Simulation summary

Crystal & Space group & Case & Theory & Remark & net magnetic moment μ [μB/atom] \\
\hline
HfTi$_3$S$_8$ & P4/mmm, No. 123 & under 5 GPa pressure & DFT-PBEsol & - & 0.1 \\
Hf2NbCr2N5 & R3m & -3% biaxial strain in the (0001) plane, other dimensions held & DFT (LDA) & doubtful & 0.3 \\
Cu$_2$CdSiO$_4$ & P$\bar{3}$m1, No. 164 & - & DFT-PBEsol & - & 0.0 \\
Co$_3$Pt$_2$Ni$_3$ & P$\bar{4}$m2, No. 115 & -0.8% equibiaxial strain in (001) & rSCAN & - & 1.1 \\
CoGeCrO4 & Pnma & - & PBE+U & - & 0.0 \\
BaTi$_2$HfO$_6$ & R32, No. 155 & under 6 GPa pressure & DFT (r2SCAN) & - & 0.2 \\
EuPt$_2$In$_6$Al & I4/mmm, No. 139 & - & PBE+U & - & 0.0 \\
SrMnOF$_4$ & Fdd2, No. 43 & - & DFT (r2SCAN) & - & 0.4 \\
MgMnTe2 & P-4m2 & +2.4% uniaxial strain along [001] & DFT (r2SCAN) & - & 0.0 \\
FeNbS$_4$ & - & isolated sheet & DFT (LDA) & not the ground state & 0.0 \\
MoTi2VO8 & Cmm2 & - & revPBE & - & 0.2 \\
Co$_3$Pt$_2$ & C2/m, No. 12 & - & DFT-PBEsol & - & 1.2 \\
TaTi3N4 & Pmm2 & - & DFT-PBEsol & - & 0.2 \\
cubic SrVO$_3$ & Pm$\bar{3}$m, No. 221 & - & PW91 & - & 0.0 \\
CrTiVN3 & P-3m1 & - & WC & - & 0.3 \\
SnVS$_2$Te$_2$ & P$\bar{6}$m2, No. 187 & - & PBE+D3(BJ) & - & 0.1 \\